Calculated properties

With r2SCAN meta-GGA, we obtain for Y₂Pd₃AuSi₄ (P4̄m2, tetragonal) (remark: metallic, and in good metals electrons carry most of the heat) a bulk-to-shear modulus ratio of 2.40, a longitudinal wave velocity of 5.28 km s⁻¹, a shear-wave speed c_s of 2.73 km s⁻¹, a Debye velocity of 3.06 km s⁻¹, a θ_D of 352 K and a glass limit of κ_lat of 0.89 W m-1 K-1.
Calculations on BaCaAuN (Cmcm, orthorhombic) with r2SCAN meta-GGA yield a bulk-to-shear modulus ratio of 1.87, a longitudinal wave velocity of 3.50 km s⁻¹, a shear-wave speed c_s of 1.95 km s⁻¹, a Debye velocity of 2.17 km s⁻¹, a θ_D of 225 K and a glass limit of κ_lat of 0.50 W m-1 K-1.
Calculations on BaSrZnN₂ (I4mm, tetragonal) with r2SCAN meta-GGA yield a bulk-to-shear modulus ratio of 2.21, a longitudinal wave velocity of 4.49 km s⁻¹, a shear-wave speed c_s of 2.39 km s⁻¹, a Debye velocity of 2.67 km s⁻¹, a θ_D of 289 K and a glass limit of κ_lat of 0.68 W m-1 K-1.
With r2SCAN meta-GGA, we obtain for Sr5Zn3 (I4/mcm) (remark: metallic, and in good metals electrons carry most of the heat) a bulk-to-shear modulus ratio of 1.92, a longitudinal wave velocity of 3.18 km s⁻¹, a shear-wave speed c_s of 1.76 km s⁻¹, a Debye velocity of 1.96 km s⁻¹, a θ_D of 177 K and a glass limit of κ_lat of 0.34 W m-1 K-1.
With r2SCAN meta-GGA, we obtain for La₃Co₂Ni₄ (C2/m, monoclinic) (remark: metallic, and in good metals electrons carry most of the heat) a bulk-to-shear modulus ratio of 2.95, a longitudinal wave velocity of 4.15 km s⁻¹, a shear-wave speed c_s of 2.01 km s⁻¹, a Debye velocity of 2.25 km s⁻¹, a θ_D of 250 K and a glass limit of κ_lat of 0.63 W m-1 K-1.
With r2SCAN+U, we obtain for Sr₂YNi₂GaO₇ (Ima2, orthorhombic) a bulk-to-shear modulus ratio of 2.11, a longitudinal wave velocity of 5.87 km s⁻¹, a shear-wave speed c_s of 3.16 km s⁻¹, a Debye velocity of 3.53 km s⁻¹, a θ_D of 446 K and a glass limit of κ_lat of 1.2 W m-1 K-1.
Calculations on MgTaB4 (Immm) with r2SCAN meta-GGA (remark: metallic, and in good metals electrons carry most of the heat) yield a bulk-to-shear modulus ratio of 1.08, a longitudinal wave velocity of 8.40 km s⁻¹, a shear-wave speed c_s of 5.41 km s⁻¹, a Debye velocity of 5.94 km s⁻¹, a θ_D of 845 K and a glass limit of κ_lat of 2.4 W m-1 K-1.
With r2SCAN meta-GGA, we obtain for Fe₃Zn₅ (Cmmm, orthorhombic) (remark: metallic, and in good metals electrons carry most of the heat) a bulk-to-shear modulus ratio of 2.28, a longitudinal wave velocity of 4.99 km s⁻¹, a shear-wave speed c_s of 2.62 km s⁻¹, a Debye velocity of 2.93 km s⁻¹, a θ_D of 373 K and a glass limit of κ_lat of 1.0 W m-1 K-1.
Calculations on Rh₅Al₂Si (Pbam, orthorhombic) with r2SCAN meta-GGA (remark: metallic, and in good metals electrons carry most of the heat) yield a bulk-to-shear modulus ratio of 2.09, a longitudinal wave velocity of 6.39 km s⁻¹, a shear-wave speed c_s of 3.45 km s⁻¹, a Debye velocity of 3.85 km s⁻¹, a θ_D of 485 K and a glass limit of κ_lat of 1.3 W m-1 K-1.
Calculations on In3AlP4 (P-43m) with r2SCAN meta-GGA yield a bulk-to-shear modulus ratio of 1.95, a longitudinal wave velocity of 5.41 km s⁻¹, a shear-wave speed c_s of 2.99 km s⁻¹, a Debye velocity of 3.33 km s⁻¹, a θ_D of 342 K and a glass limit of κ_lat of 0.75 W m-1 K-1.
Calculations on CaIr₂Ga₂ (I4/mmm, tetragonal) with r2SCAN meta-GGA (remark: metallic, and in good metals electrons carry most of the heat) yield a bulk-to-shear modulus ratio of 2.49, a longitudinal wave velocity of 4.20 km s⁻¹, a shear-wave speed c_s of 2.15 km s⁻¹, a Debye velocity of 2.41 km s⁻¹, a θ_D of 273 K and a glass limit of κ_lat of 0.69 W m-1 K-1.
With r2SCAN meta-GGA, we obtain for Ca₂LaAg₂Sn₂ (R3̄m, rhombohedral) (remark: metallic, and in good metals electrons carry most of the heat) a bulk-to-shear modulus ratio of 1.43, a longitudinal wave velocity of 3.89 km s⁻¹, a shear-wave speed c_s of 2.34 km s⁻¹, a Debye velocity of 2.59 km s⁻¹, a θ_D of 255 K and a glass limit of κ_lat of 0.52 W m-1 K-1.
Calculations on CaS2 (I4/mcm) with r2SCAN meta-GGA yield a bulk-to-shear modulus ratio of 1.59, a longitudinal wave velocity of 6.34 km s⁻¹, a shear-wave speed c_s of 3.71 km s⁻¹, a Debye velocity of 4.12 km s⁻¹, a θ_D of 444 K and a glass limit of κ_lat of 1.0 W m-1 K-1.
With r2SCAN meta-GGA, we obtain for MgZrPt₂Al₂ (P3̄m1, trigonal) (remark: metallic, and in good metals electrons carry most of the heat) a bulk-to-shear modulus ratio of 2.65, a longitudinal wave velocity of 4.82 km s⁻¹, a shear-wave speed c_s of 2.41 km s⁻¹, a Debye velocity of 2.71 km s⁻¹, a θ_D of 315 K and a glass limit of κ_lat of 0.82 W m-1 K-1.
With r2SCAN meta-GGA, we obtain for Si (Cm) a bulk-to-shear modulus ratio of 1.72, a longitudinal wave velocity of 8.43 km s⁻¹, a shear-wave speed c_s of 4.82 km s⁻¹, a Debye velocity of 5.36 km s⁻¹, a θ_D of 575 K and a glass limit of κ_lat of 1.3 W m-1 K-1. When Si (Fd-3m) is measured, the longitudinal speed of sound is 8.43 km/s (approximate, anisotropic) and the transverse speed of sound is 5.84 km/s. When Si (diamond, Fd-3m) is measured, the Debye temperature is 658 K.
With r2SCAN+rVV10, we obtain for Y₃InO (Ama2, orthorhombic) (remark: metallic, and in good metals electrons carry most of the heat) a bulk-to-shear modulus ratio of 1.66, a longitudinal wave velocity of 4.52 km s⁻¹, a shear-wave speed c_s of 2.61 km s⁻¹, a Debye velocity of 2.90 km s⁻¹, a θ_D of 294 K and a glass limit of κ_lat of 0.63 W m-1 K-1.
Calculations on Co₃Ga (I4/mmm, tetragonal) with r2SCAN meta-GGA (remark: metallic, and in good metals electrons carry most of the heat) yield a bulk-to-shear modulus ratio of 2.90, a longitudinal wave velocity of 5.32 km s⁻¹, a shear-wave speed c_s of 2.59 km s⁻¹, a Debye velocity of 2.91 km s⁻¹, a θ_D of 383 K and a glass limit of κ_lat of 1.1 W m-1 K-1.
With r2SCAN meta-GGA, we obtain for Ta5FeRu4 (P4/mmm) (remark: metallic, and in good metals electrons carry most of the heat) a bulk-to-shear modulus ratio of 2.77, a longitudinal wave velocity of 5.04 km s⁻¹, a shear-wave speed c_s of 2.49 km s⁻¹, a Debye velocity of 2.79 km s⁻¹, a θ_D of 333 K and a glass limit of κ_lat of 0.89 W m-1 K-1.
With r2SCAN meta-GGA, we obtain for Y2Ni4AlSi3 (P-4m2) (remark: metallic, and in good metals electrons carry most of the heat) a bulk-to-shear modulus ratio of 2.03, a longitudinal wave velocity of 6.40 km s⁻¹, a shear-wave speed c_s of 3.49 km s⁻¹, a Debye velocity of 3.89 km s⁻¹, a θ_D of 470 K and a glass limit of κ_lat of 1.2 W m-1 K-1.
Calculations on YZrF7 (P21) with r2SCAN meta-GGA yield a bulk-to-shear modulus ratio of 1.64, a longitudinal wave velocity of 5.01 km s⁻¹, a shear-wave speed c_s of 2.91 km s⁻¹, a Debye velocity of 3.23 km s⁻¹, a θ_D of 385 K and a glass limit of κ_lat of 0.97 W m-1 K-1.
Calculations on TiTa₃O₆ (R3̄, rhombohedral) with r2SCAN+U yield a bulk-to-shear modulus ratio of 2.05, a longitudinal wave velocity of 5.68 km s⁻¹, a shear-wave speed c_s of 3.09 km s⁻¹, a Debye velocity of 3.44 km s⁻¹, a θ_D of 436 K and a glass limit of κ_lat of 1.2 W m-1 K-1.
With r2SCAN+U, we obtain for BiCoSbO6 (P42nm) a bulk-to-shear modulus ratio of 2.18, a longitudinal wave velocity of 6.09 km s⁻¹, a shear-wave speed c_s of 3.25 km s⁻¹, a Debye velocity of 3.63 km s⁻¹, a θ_D of 472 K and a glass limit of κ_lat of 1.3 W m-1 K-1.
With r2SCAN meta-GGA, we obtain for Cu6Au5Ga (Cmmm) (remark: metallic, and in good metals electrons carry most of the heat) a bulk-to-shear modulus ratio of 4.66, a longitudinal wave velocity of 3.76 km s⁻¹, a shear-wave speed c_s of 1.54 km s⁻¹, a Debye velocity of 1.74 km s⁻¹, a θ_D of 213 K and a glass limit of κ_lat of 0.64 W m-1 K-1.
With r2SCAN meta-GGA, we obtain for La₂Ir₄CuSn₃ (P4̄m2, tetragonal) (remark: metallic, and in good metals electrons carry most of the heat) a bulk-to-shear modulus ratio of 4.04, a longitudinal wave velocity of 3.97 km s⁻¹, a shear-wave speed c_s of 1.71 km s⁻¹, a Debye velocity of 1.93 km s⁻¹, a θ_D of 209 K and a glass limit of κ_lat of 0.54 W m-1 K-1.